CCSD(T)//ωB97X-D3(BJ) gives the gas-phase dissociative ionization e⁻ + Al(nPr)Cl2 → Al(nPr)Cl + Cl⁺ + 2 e⁻ (remark: not checked against measurements) an Eth (thermochemical, 0 K) of 18.00 eV.

ωB97M-V/C-PCM//B3LYP-D4 gives the reaction in water in which HO2⁻ retains its O–O bond while cleaving the Ta–O bond of a TaO(OH)2-OTaO(OH)2 cluster used to model Ta2O5 (3 added explicit waters, c(etchant) = 1 mol/L, via initial addition of the new group to the metal) (remark: this method missed its lab check; includes the metal's uptake of water; the metal may hold too few waters; forms with a further bridge, which can be much lower, were left out) a reactant-complex free energy at 25 °C, referenced to the free reactants of -120.4 kJ mol⁻¹, a ΔG of the first intermediate (bond unbroken, new non-aqua ligand on the metal) vs. separated reactants at 25 °C of -174.3 kJ mol⁻¹, a Gibbs free energy change at 25 °C from the separated reactants to the second intermediate, with the bond intact and a new non-water ligand on the metal center of -164.0 kJ mol⁻¹, a ΔG‡(TS3) relative to separated reactants (Ta–O formation + 2 H transfers, 25 °C) of -154.2 kJ mol⁻¹, a free-energy change from the separated reactants to the third intermediate at 25 °C (scissile bond intact, incoming non-water group coordinated to the metal) of -190.1 kJ mol⁻¹ and a Gibbs free energy change from the separated reactants to the product complex at 25 °C of -139.1 kJ mol⁻¹.

scalar-relativistic Hartree-Fock predicts that an isolated neutral Zr–I atom pair (lowest electronic state found, relative to the separated-atom limit) (remark: not checked against measurements) has an interatomic potential at 1.4 Å of 62.75 eV, an interatomic potential at 1.5 Å of 43.89 eV, an interatomic potential at 1.6 Å of 30.27 eV, an interatomic potential at 1.8 Å of 13.46 eV, an interatomic potential at 2 Å of 4.888 eV and an interatomic potential at 2.2 Å of 0.451 eV.

LAK on r2SCAN geometries gives an O atom (bonded to 3 In and 1 Zn at 1.95 to 2.29 Å) in amorphous indium gallium zinc oxide with an atomic ratio of In:Ga:Zn = 3:1:2 (no defects, quench #7) (remark: such values missed their lab check; a learned potential made the glass) a ¹⁷O quadrupole coupling constant (C_Q) of -1.77 MHz.